Simulation summary

formula  symmetry  case  theory  remark  result
ordered AlSb0.5As0.5  P-4m2, no. 115  Mo substitutional on Al, chemically ordered alloy  DD-RSH-CAM  spin-orbit coupling matters here, and is left out; less sure for a partly filled d or f shell; a charge may not be stable  transition level ε(-/0) measured from the VBM 1.37 eV; transition level ε(-/0) measured down from the CBM 0.05 eV
NH2NH on the methylcyclopentadienyl-modified Ir(211) slab (initial MeCp surface density 1.6 per nm²)  -  in-plane cell area 1.82 nm²  optB88-vdW//rev-vdW-DF2  the same calculation in rev-vdW-DF2 missed its lab check on clean surfaces; the clean surface's cell may differ in width  adsorption energy relative to that on the clean surface (positive = destabilized) 0.24 eV
heteroepitaxial Si0.5Ge0.5 on Si(001) constrained to the substrate's in-plane lattice constant  -  Ge atom (bonded to 2 Si at 2.42 to 2.47 Å and 1 Ge at 2.45 Å; 2.1 Å from the defect's centre; 6.4 Å into the Si0.5Ge0.5 from the interface) at a Ge vacancy (charge -1; spin moment 1 μB; 7.8 Å into the Si0.5Ge0.5 from the interface) in a stack  PBEsol ΔSCF on HSE06 geometries  atoms' shifts narrowly missed their lab check; one small model of the interface; the mean of any spin-split line  Ge 2p CLS vs. the mean BE in the defect-free Si0.5Ge0.5 interior -0.74 eV
rhombohedral perovskite lanthanum aluminate  -  Cl in an interstitial position, each chemical potential set to the energy per atom of the pure element  r2SCAN with HSE06 band edges  a lower state may be missing; the guest may have taken a host atom's site; not checked against measurements  defect formation energy at mid-gap 6.48 eV; favoured charge state with the Fermi energy at the middle of the band gap 1 e